Calculated properties

compound; space group; case; theory; result
rock-salt gallium telluride; Fm-3m, #225; biaxial ε∥ = +1.5%, (001) plane; GGA-PBEsol; "density of states within about 0.2 eV of the Fermi level 0.407 states/eV per atom; mean Fermi velocity 11.13 10⁵ m/s; energy relative to the unstrained cell 3.260 meV/atom; mean in-plane stress, positive in tension 1.598 GPa"
TiInNaF₆; P312, #149; -; LDA; formation energy -3.1 eV per atom
GaMg₂PN₄; Pmn2₁, #31; (001)-plane biaxial strain: +1.6%, cell clamped out of plane; GGA-PBEsol; static dielectric constant 10
Sn₂HfS₆; R-3, #148; 1.5 GPa; HSE06+D3(BJ); calculated smallest direct gap 1.785 eV